* O_i near the SiO₂/4H-SiC interface, polar (0001) and (000-1) faces, 2.2 Å into the 4H-SiC from interface 2, the C face, (000-1), of 4H-SiC against SiO2, bonded to 3 Si at charge +2, bonded to 1 C + 2 Si at charge -2: HSE06 hybrid DFT (remark: one site in one model; includes a wider rearrangement of the stack; involves a charge that breaks a bond of the interface's own; the defect moves or rebonds away from this site; its depth differs with its charge; this method missed its lab check; includes rebonding) vertical (+1 → 0) level relative to the valence band maximum of 4H-SiC 2.43 eV, energy gained by relaxing the defect in charge state 0 from the geometry of charge state +1 0.77 eV, mass-weighted atomic displacement on charge capture or emission, ΔQ (+1/0) 13.8 amu^½ Å